Q: What does DFT (r2SCAN) give for MgAl2Si3O10 [P-1]?
A: The cohesive energy is 6.25 eV atom⁻¹.